First-principles data

compound  space group  system  theory  remark  result  observed
Mo  Im-3m  (110) surface, 4.5 Å film  GGA-PBE  -  surface energy 2.7 J/m^2  Mo (Im-3m): mean surface energy 1.96 J/m² (solid-vapor, at the melting point)
LaEuV2O8  I-4m2, No. 119  -  PET-OMat-S (machine-learned potential)  -  bulk modulus 97 GPa  -
Ir2Al9  P21/c  (001) surface, 13.1 Å film  GGA-PBE  -  surface energy 1.6 J/m^2  -
Mn2Fe2Co  Cm, No. 8  (0 1 0) facet, 3.6 Å film  GGA-PBEsol  doubtful  total magnetic moment per atom 1.9 μB/atom  -